DFT results

1. Hf (P6_3/mmc, hexagonal), intrinsic I1 fault on the (0001) plane, under 2% compressive biaxial strain in the plane: RPBE on r²SCAN geometries (remark: not checked against measurements) fault energy 161 mJ/m²
2. Zr (P6_3/mmc, hexagonal), deformation-type intrinsic stacking fault (I2) on (0001), under 3% tensile strain along the plane's normal, counting the work against that constant stress: PBEsol on r²SCAN geometries (remark: not checked against measurements) fault energy 206 mJ/m²